Simulation summary

1. non-crystalline InGaZnO4, O atom (bonded to 3 In; 2.27 Å from the defect) at interstitial H (charge +1; as a hydroxyl; nearest metals In at 2.4 Å, In at 2.6 Å, Ga at 2.9 Å, In at 3.0 Å and Ga at 3.1 Å): r²SCAN (remark: not checked against measurements; a learned potential made the glass; without the cell's charged background, about 0.2 eV higher per unit of positive charge; with the core hole its sign may differ) initial-state O 1s core-level shift (CLS) from the mean O binding energy in the defect-free film -0.19 eV, initial-state chemical shift of the O 1s XPS binding energy from the same atom's defect-free value 0.24 eV